Calculated properties

When the gas-phase dissociative ionization e⁻ + SiH(NHMe) → Si(NHMe)⁺ + H + 2 e⁻ is calculated with r2SCAN-D4//ωB97X-D3(BJ) (remark: not checked against measurements), the Eth (thermochemical, 0 K) is 9.89 eV.